Computed values

hydroxylated h-La2O3(0001) with 10.0 OH nm⁻², surface O atom (bonded to 2 La, and to Ti of the adsorbate; 0.1 Å below the adsorbate-free surface's top heavy atom) beside the adsorbed product of the step O-Ti(NMe2)3* + H2O → O-Ti(NMe2)2(OH)* + HNMe2 (earlier: Ti(NMe2)4 binds at O-H and loses NMe2 as HNMe2), adsorption density 0.83 nm⁻² by r2SCAN+rVV10 (remark: one of several forms of this termination; the surface is metastable, as it has a lower form; the product may have lower forms) => shortest O–La bond length 2.51 angstrom, longest O–La bond 2.60 angstrom, length of the O-Ti bond to the adsorbed species 1.77 angstrom